Computed values

Formula  Case  Functional  Shortest Ru–F bond length [Å]  Largest ruthenium–fluorine bond distance [Å]  Ru–O(H2O) bond length [Å]
[RuF₅(H₂O)]⁻(aq)  triplet state, octahedral geometry  B3LYP-D4/C-PCM with no outer waters  1.891  1.953  2.074